## tantalum (Pm-3n), (001) slab, 5.9 Å thin film
PBEsol results
work function: 3.67 eV
lab value: Ta (Im-3m): work function = 4.15 eV (single crystal, (001) face)

## ZnCd2Te3 (Imm2), (010) slab, 6.7 Å thin film
PET-OMAD-S (machine-learned potential) results
surface energy: 0.29 J/m2

## lithium gallium telluride (R3m), (11-20) slab, 8.7 Å thin film
RPBE results
remark: doubtful: it includes the strain energy of another functional's geometry
surface energy: 0.08 J/m2

## Y2C2IBr (Cm)
PBE+D3(BJ) results
formation energy: -1.19 eV/atom